DFT results

Ga2Hf5N3 [R-3m], dilute F solute | DFT-r2SCAN | heat of solution of F on N's site -2.01 eV | heat of solution of F on N's site at saturation 2.92 eV | change of volume by one atom of F on N's site 4.5 Å³
Zr7N8 [P-1], dilute F solute | DFT-PBEsol | heat of solution of F on N's site -1.85 eV | heat of solution of F on N's site at saturation 2.15 eV | change of volume by one atom of F on N's site 3.0 Å³
cubic Ti<sub>7</sub>TaN<sub>8</sub> [Fm-3m], dilute-limit F incorporation | DFT-r2SCAN | heat of solution of F on N's site -2.96 eV | heat of solution of F on N's site at saturation 1.39 eV | change of volume by one atom of F on N's site 4.6 Å³